First-principles data

Task: estimate the HSE06 result for O3 V1 Y1 (space group C2/c).
Answer: electronic permittivity 4.69, refractive index 2.17, birefringence 0.062, reflectance below the gap 0.136 and electronic polarisability 7.53 Å³ per formula unit

Task: estimate the r2SCAN result for BaYInO4 (space group P21/c) (at 300 K).
Answer: lattice thermal conductivity 3.5 W/(m K), isotopically pure lattice thermal conductivity 3.5 W/(m K), lattice thermal conductivity in 100 nm grains 2.3 W/(m K), lattice thermal diffusivity 1.5 mm²/s, isochoric heat capacity 2.28 MJ/(m³ K) and heat capacity weighted anharmonic linewidth percent of frequency 3.3

Q: What does r²SCAN+rVV10 give for S1 Sc4 Te5 (space group C2/m) (temperature: 600 K)?
A: The cubic forces at classical thermal displacements percent of harmonic is 28, the four phonon percent of heat carrying phonons scattering is 13 and the tunnelling percent of conductivity is 13.

Task: estimate the r2SCAN result for Bi1 La1 O4 (space group P2_1/c) (temperature: 600 K).
Answer: lattice thermal conductivity 2.1 W/(m K), isotopically pure lattice thermal conductivity 2.1 W/(m K), lattice thermal conductivity in 100 nm grains 1.8 W/(m K), lattice thermal diffusivity 0.81 mm²/s, isochoric heat capacity 2.63 MJ/(m³ K) and heat capacity weighted anharmonic linewidth percent of frequency 5.0

Task: estimate the r2SCAN result for thortveitite-type Lu2Si2O7.
Answer: Frohlich coupling (hole) 5.7 and Frohlich coupling (electron) 2.1

Task: estimate the r2SCAN result for O12 Sc4 Zr3 (space group P1).
Answer: largest Pockels coefficient 0.53 pm/V, largest n3r 5.25 pm/V and largest n3r over the permittivity along the field 0.21 pm/V

Task: estimate the r2SCAN result for Ba1 Cu2 S3 Se1 Si1 (space group P1) (remark: without LO-TO splitting).
Answer: highest zone-center phonon frequency 509 cm⁻¹

Task: estimate the r2SCAN result for Al1 H3 O3 (space group P2_12_12_1).
Answer: nearest neighbours (O–H) 0.97 Å and nearest neighbours (Al–O) 1.89 Å

Q: What does r²SCAN+rVV10 give for Cs3 O3 Sb1 (space group P2_13)?
A: The rms displacement along one axis at 298 K (Cs) is 0.147 Å, the rms displacement along one axis at 298 K (Sb) is 0.131 Å and the rms displacement along one axis at 298 K (O) is 0.160 Å.

Q: What does r²SCAN + spin-orbit coupling give for mobile holes (h⁺) in Ca6 F1 Ge2 N1 (space group Fm-3m) (remark: The undoped crystal's own electrons and holes change the coefficient by 10 μV/K or more up to 10¹⁸ per cm³ at 600 K and up to 10¹⁹ at 900 K, and the second set's often at heavier doping and lower temperature too. Those values hang on the gap, and on giving electrons and holes the same relaxation time. r2SCAN usually makes a gap too narrow. HSE06 gives these bands a gap of 0.66 eV)?
A: The Seebeck coefficient at 600 K (doping 1e+18 per cm³) is 354 μV/K, the Seebeck coefficient at 600 K (doping 1e+19 per cm³) is 284 μV/K, the Seebeck coefficient at 600 K (doping 1e+20 per cm³) is 137 μV/K and the Seebeck coefficient at 600 K (doping 1e+21 per cm³) is 53 μV/K.

Q: What does r²SCAN+U give for As1 Co1 O6 Rh1 (space group P-31c)?
A: The vibrational free energy (50 K) is 75 meV/atom, the vibrational free energy (100 K) is 74 meV/atom, the vibrational free energy (200 K) is 68 meV/atom, the vibrational free energy (298 K) is 55 meV/atom, the vibrational free energy (600 K) is -18 meV/atom and the vibrational free energy (1000 K) is -170 meV/atom.

Task: estimate the r²SCAN + spin-orbit coupling result for holes in KBS2 (space group R-3c).
Answer: Seebeck coefficient at 300 K (doping 1e+18 per cm³) 547 μV/K, Seebeck coefficient at 300 K (doping 1e+19 per cm³) 351 μV/K, Seebeck coefficient at 300 K (doping 1e+20 per cm³) 167 μV/K and Seebeck coefficient at 300 K (doping 1e+21 per cm³) 34 μV/K

Q: What does r2SCAN give for Ba1 Cu1 O6 Si2 (space group I4_1/acd)?
A: The mean on site force constant (Ba) is 82 N/m, the mean on site force constant (Cu) is 245 N/m, the mean on site force constant (Si) is 737 N/m and the mean on site force constant (O) is 318 N/m.

Q: What does r2SCAN give for Ca1 O4 Sc2 (space group Cmcm)?
A: The strongest Raman line is 361 cm-1, the strongest Raman line percent of area is 21, the strongest Raman line efficiency is 58 ×10⁻⁹ per cm per sr, the total Raman efficiency is 280 ×10⁻⁹ per cm per sr and the mean electronic permittivity is 4.21.

Q: What does r2SCAN give for Sn2 Sr1 Zn2 (space group P2_1/m)?
A: The percent change of axes for 1 percent of volume (a) is 0.30, the percent change of axes for 1 percent of volume (b) is 0.40 and the percent change of axes for 1 percent of volume (c) is 0.30.

Task: estimate the r²SCAN + spin-orbit coupling result for mobile holes (h⁺) in Bi2 Br7 Cs1 (space group P-1) (remark: The holes are so heavy that they may hop rather than move in bands, which the calculation assumes).
Answer: Seebeck coefficient at 300 K (doping 1e+18 per cm³) 703 μV/K, Seebeck coefficient at 300 K (doping 1e+19 per cm³) 504 μV/K, Seebeck coefficient at 300 K (doping 1e+20 per cm³) 308 μV/K and Seebeck coefficient at 300 K (doping 1e+21 per cm³) 122 μV/K

Q: What does r²SCAN+U give for Cr(SO4)F (space group C2/c)?
A: The volume is 11 Å³ per atom.

Task: estimate the r²SCAN+U result for Ca2 Mn1 O7 P1 (space group Cm) (remark: has imaginary modes; without LO-TO splitting).
Answer: highest zone-center phonon frequency 1058 cm⁻¹

Q: What does r²SCAN+rVV10 give for Br9 Rb3 Rh2 (space group P6_3/mmc) (temperature: 300 K)?
A: The lattice thermal conductivity within one 100 nm grain (a) is 0.32 W/(m K), the lattice thermal conductivity within one 100 nm grain (b) is 0.32 W/(m K) and the lattice thermal conductivity within one 100 nm grain (c) is 0.35 W/(m K).

Q: What does r²SCAN+U give for NiGeO3 (space group R-3)?
A: The rms displacement along one axis at 298 K (Ni) is 0.061 Å, the rms displacement along one axis at 298 K (Ge) is 0.054 Å and the rms displacement along one axis at 298 K (O) is 0.064 Å.

Q: What does r2SCAN give for Au2 P4 Sr1 (space group Fddd)?
A: The rms displacement along one axis at 0 K (Sr) is 0.053 Å, the rms displacement along one axis at 0 K (Au) is 0.038 Å and the rms displacement along one axis at 0 K (P) is 0.052 Å.

Q: What does HSE06 + spin-orbit coupling give for holes in BaPd(SeO3)2 (space group C2/c)?
A: The Seebeck coefficient at 900 K (doping 1e+18 per cm³) is 718 μV/K, the Seebeck coefficient at 900 K (doping 1e+19 per cm³) is 520 μV/K, the Seebeck coefficient at 900 K (doping 1e+20 per cm³) is 323 μV/K and the Seebeck coefficient at 900 K (doping 1e+21 per cm³) is 140 μV/K.

Q: What does r2SCAN give for Ag2 Ge1 O6 Te1 (space group R3)?
A: The largest Pockels coefficient is 1.10 pm/V, the largest n3r is 10.0 pm/V and the largest n3r over the permittivity along the field is 1.05 pm/V.

Task: estimate the r2SCAN result for AgCd2GaS4 (space group Pmn21).
Answer: mean on site force constant (Ag) 42 N/m, mean on site force constant (Cd) 94 N/m, mean on site force constant (Ga) 180 N/m and mean on site force constant (S) 136 N/m

Task: estimate the r²SCAN + spin-orbit coupling result for mobile electrons in In1 S5 Sc1 Sr2 (space group Cmc2_1).
Answer: Seebeck coefficient at 300 K (doping 1e+18 per cm³) -464 μV/K, Seebeck coefficient at 300 K (doping 1e+19 per cm³) -270 μV/K, Seebeck coefficient at 300 K (doping 1e+20 per cm³) -108 μV/K and Seebeck coefficient at 300 K (doping 1e+21 per cm³) -24 μV/K

Task: estimate the HSE06 + spin-orbit coupling result for LaCoC2 (space group Cc).
Answer: undoped Seebeck coefficient (third, 300 K) -598 μV/K, undoped Seebeck coefficient (third, 600 K) -356 μV/K and undoped Seebeck coefficient (third, 900 K) -271 μV/K

Q: What does r²SCAN+rVV10 give for ScSiSe3 (space group R-3) (at 600 K)?
A: The lattice thermal conductivity (a) is 5.2 W/(m K), the lattice thermal conductivity (b) is 5.2 W/(m K) and the lattice thermal conductivity (c) is 0.85 W/(m K).

Task: estimate the r2SCAN result for Al2 Mg1 O4 (space group P3m1).
Answer: rms displacement at 298 K (Mg, c) 0.063 Å, rms displacement at 298 K (Mg, perpendicular to c) 0.064 Å, rms displacement at 298 K (Al, c) 0.058 Å, rms displacement at 298 K (Al, perpendicular to c) 0.057 Å, rms displacement at 298 K (O, c) 0.062 Å and rms displacement at 298 K (O, perpendicular to c) 0.062 Å

Q: What does r²SCAN+U and HSE06 give for BaMnB2O5 (space group P21/c)?
A: The static dielectric constant is 8.

Task: estimate the r2SCAN result for Zn3InAlO6 (space group R3m) (at 600 K).
Answer: median speed (heat carriers along the best direction) 2.4 km/s and median lifetime (heat carriers along the best direction) 12 ps

Q: What does r²SCAN+rVV10 give for H5 In1 O7 P2 (space group P6_3mc)?
A: The formation energy is -1.5 eV per atom.

Q: What does r²SCAN + spin-orbit coupling give for mobile electrons in O3 Te1 (space group Pnna)?
A: The Seebeck coefficient at 900 K (doping 1e+18 per cm³) is -535 μV/K, the Seebeck coefficient at 900 K (doping 1e+19 per cm³) is -339 μV/K and the Seebeck coefficient at 900 K (doping 1e+20 per cm³) is -158 μV/K.